DFT results

DFT-r2SCAN gives Ca₃Pd₇Ag₂ (C2/m, monoclinic) a unit-cell edge length a of 9.383 angstrom, a b-axis lattice constant of 5.417 angstrom and a c of 9.420 angstrom.
DFT-HSE06 gives Mg₃Nb₂O₈ (C2/m, monoclinic) a computed largest energy gap near the Fermi level of 5.965 eV and a computed gap between the highest occupied and lowest unoccupied levels of 5.965 eV.
DFT-PBEsol predicts that the ordered PbS₀.₇₅Se₀.₂₅ (100) surface (Pmmn, orthorhombic) (film 4.2 angstroms in thickness) has a computed direct band gap of 1.674 eV.
DFT-r2SCAN predicts that the (110) surface of SrSb2 (P21/m) (9.5 Å film) has a specific surface energy of 0.52 J/m².